DFT results

## WMo (Cmmm)
PBE results
compression modulus: 283 GPa

## Ga3P2As (P3m1)
GFN1-xTB (tight binding) results
compression modulus: 65 GPa

## TiTaNbN3 (P3m1)
PET-OMAD-S (machine-learned potential) results
compression modulus: 289 GPa

## Tl (P63/mmc)
revPBE+D3(BJ) results
compression modulus: 31 GPa
expt.: bulk modulus = 35.9 GPa (hcp)

## KLaZr2O6 (Fm-3m)
PBE results
compression modulus: 158 GPa

## RuCo2NiSi8 (Cm)
PET-OMat-S (machine-learned potential) results
compression modulus: 155 GPa

## NbMoS4 (Cm)
rev-vdW-DF2 results
compression modulus: 57 GPa

## PbSi9 (I-4)
PET-OMat-S (machine-learned potential) results
compression modulus: 77 GPa

## YScInN3 (I4mm)
PBEsol results
compression modulus: 174 GPa

## LaMnCu2 (P4/mmm)
PET-OMat-S (machine-learned potential) results
remark: not the ground state
compression modulus: 68 GPa

## YScAlN3 (P3m1)
PET-OMat-S (machine-learned potential) results
compression modulus: 186 GPa

## ordered Mg0.5Zn0.5Se (P3m1)
SevenNet-0 (machine-learned potential) results
compression modulus: 50 GPa

## AgAl (R-3m)
LDA results
compression modulus: 119 GPa

## PtCo4Al7 (Pmmm)
SevenNet-l3i5 (machine-learned potential) results
compression modulus: 140 GPa

## CoNi6Cu (P4/mmm)
MACE-MPA-0 (machine-learned potential) results
compression modulus: 197 GPa

## Hf2Ti3B2C3 (Cm)
PET-OMat-S (machine-learned potential) results
compression modulus: 210 GPa